IrKS2 in P6_3/mmc, hexagonal / hybrid DFT (HSE06) / incompressibility: 77 GPa
GaAl3SbPAs2 in Imm2, Imm2 order with 50% unlike pairs / PET-MAD-S 1.6+D3(BJ) (machine-learned potential) / configurational energy (Amm2 ordering taken as zero): 19.02 meV atom⁻¹
BiPt6Cr in P4/mmm, tetragonal / PET-OMat-S (machine-learned potential) / average volume per atom: 16.6 Å³/atom
YLaRb2Te4 in P2/m, monoclinic / hybrid DFT (HSE06) / calculated Eg: 2.14 eV
ZnScInO4 in R3m, rhombohedral, +2% (0001) biaxial strain / DFT-PBEsol / total energy per atom referenced to zero strain: 8.820 meV atom⁻¹ / average in-plane stress (tensile positive): 5.815 GPa
SnNi2Sr2Si3 in Cm, monoclinic, +0.75% axial strain in the [100] direction / HISS / electronic density of states near the Fermi level (within about 0.4 eV): 0.293 states/eV per atom / total energy per atom referenced to zero strain: 0.394 meV atom⁻¹ / uniaxial stress σ (positive in tension): 0.866 GPa
Zn5Au2Y in Immm, orthorhombic, +1.5% equibiaxial strain in (001), other strain components zero / DFT (r2SCAN) / electronic density of states near the Fermi level (within about 0.2 eV): 0.355 states/eV per atom / total energy per atom referenced to zero strain: 4.479 meV atom⁻¹ / average in-plane stress (tensile positive): 2.694 GPa
VTe in Cmcm, on the lattice of VSe / DFT (r2SCAN) / total magnetic moment per atom: 0.00 μB per atom
wurtzite-stannite HgCu2SiS4 / DFT-PBEsol / formation energy from the elements: -0.44 eV/atom
Ti3Co2Cu2 in I4/mmm, at 3 GPa / MACE-MPA-0 (machine-learned potential) / average volume per atom: 13.5 Å³/atom
D019 Fe3Ge, -3.6% (0001) biaxial strain / DFT-PBEsol / average in-plane stress (tensile positive): -15.65 GPa
Hg5MgSeTe5 in P3m1, trigonal, -0.75% axial strain in the [1-100] direction / LAK / average volume per atom: 36.0 Å³/atom
AgPt2Mg4 in R-3m, rhombohedral, -1.6% (0001) biaxial strain / DFT-PBEsol / electronic density of states near the Fermi level (within about 0.2 eV): 0.362 states/eV per atom / total energy per atom referenced to zero strain: 5.046 meV atom⁻¹ / average in-plane stress (tensile positive): -2.636 GPa
Zr3TiS2Se6 in C2/m / r2SCAN+D3(BJ) / average distance from the Zr site to its 6 nearest neighbors: 2.639 Å
RhZrHf4 in P4/mmm, tetragonal, +1% strain along [001], no Poisson relaxation / DFT (r2SCAN) / mean nearest-neighbour distance: 2.970 Å / min. Rh–1NN distance: 2.812 Å / first-shell Rh bond distance (max.): 2.812 Å
Mo5CrTa6 in Immm, orthorhombic, -1.5% (010) biaxial strain / CHGNet 0.3.0 (machine-learned potential) / average volume per atom: 16.4 Å³/atom
C4H24Cl2N8NiO8S4 in P-1, triclinic / DFT (LDA) (remark: doubtful: it includes the strain energy of another functional's geometry) / formation energy from the elements: -0.59 eV/atom
ZnBeSeTe in Pmm2, orthorhombic / DD-r2SCANH+SOC / calculated Eg: 2.56 eV
AlNiIrMn in Pmmm, orthorhombic / DFT-PBEsol / wavenumber of the lowest-lying optical phonon at the Brillouin zone centre (negative if imaginary): 146.4 cm⁻¹
PdSrO3 in P6_3/mmc, hexagonal / r2SCAN+rVV10 / calculated lowest direct bandgap: 1.970 eV
Pt2PdSi4 in R-3m, rhombohedral, -2.4% (0001) biaxial strain / PBEsol+DMFT / largest lasting magnetic moment of any d shell in the paramagnetic regime: 0.014 μB / largest unscreened (instantaneous) d-shell local moment: 0.771 μB / mass enhancement m*/m: 1.005
AlZnY in P6_3/mmc, hexagonal, -3.6% (0001) biaxial strain / DFT (LDA) (remark: doubtful: the average over energy may be far from the value at the Fermi level itself, and can even change the other way) / electronic density of states near the Fermi level (within about 0.2 eV): 0.620 states/eV per atom
Mn2SrF6 in P-31m, trigonal / DFT (LDA) / calculated Eg: 1.52 eV
Zn2HgSnS4 in I-42m, tetragonal, -2% (001) biaxial strain / WC / directionally averaged hole effective mass (harmonic mean): 1.431 m_e
NdSBr in P4/nmm, tetragonal / DFT-PBEsol / arithmetic mean of the Voigt and Reuss shear moduli: 28.13 GPa / modulus of elasticity (Hill average): 73.45 GPa / c11: 87.66 GPa / c12: 48.09 GPa / c13: 40.87 GPa / c33: 139.5 GPa
InGeO3 in P-31m, trigonal / DFT-PBEsol / average electron effective mass: 0.23 m_e
Cd3PdPt2LaCa2 in Amm2, orthorhombic / PET-OMat-S (machine-learned potential) / wavenumber of the lowest-lying optical phonon at the Brillouin zone centre (negative if imaginary): 60.05 cm⁻¹
TaTi3C2N2 in R-3m, rhombohedral, +2.25% (10-10) biaxial strain / PBEsol+DMFT / largest lasting magnetic moment of any d shell in the paramagnetic regime: 0.111 μB / largest unscreened (instantaneous) d-shell local moment: 1.482 μB / mass enhancement m*/m: 1.130
Ni2CoW2Si4 in P3m1, trigonal / PET-OMat-S (machine-learned potential) / average volume per atom: 14.2 Å³/atom
InFe7CN in P4_2/mmc, tetragonal / hybrid DFT (HSE06) / max. atomic spin moment ms: 3.169 μB
ScB3N4 in P-43m, cubic, P-42m ordering / hybrid DFT (HSE06) (remark: doubtful: a label or description may not fit the structure that was computed) / configurational energy (P-43m ordering taken as zero): 0.000 meV atom⁻¹
Pd2Co5Pt3 in P3m1, trigonal / EAM (force field) / wavenumber of the lowest-lying optical phonon at the Brillouin zone centre (negative if imaginary): 28.76 cm⁻¹